{"compound": "amorphous HfO₂ bearing 6.7 fluorine atoms per square nanometer", "system": "Cl atom (bonded to Si, and to Hf of the surface) of intact adsorbed SiMe3Cl, surface coverage 0.84 nm⁻²", "method": "HSE06 ΔSCF on r²SCAN+rVV10 geometries", "remark": "not checked against measurements; one small patch, and a learned potential made the glass; the surface is metastable, as it has a lower form", "Cl 2p3/2 binding energy shift relative to Cl bonded to Si in gas-phase trimethylchlorosilane [eV]": 0.48}